Simulation summary

- orthorhombic MgZnS₂ (Pna2₁): r2SCAN total magnetic moment per atom 0.0 Bohr magnetons per atom